Calculated properties

compound; symmetry; case; theory; remark; activation energy of diffusion with equilibrium vacancies, Mo-rich [eV]; activation energy of diffusion with equilibrium vacancies, C-rich [eV]
MoC; P-6m2, hexagonal; vacancy-mediated migration of Cd, on C's site, paired with a vacancy of C, rich limits set by the pure elements or spontaneous vacancies, ignoring other compounds; optB86b-vdW on r2SCAN geometries; "the same calculation in r2SCAN missed its lab check; an upper bound; diffusion in real samples may be far faster"; 3.55; 4.00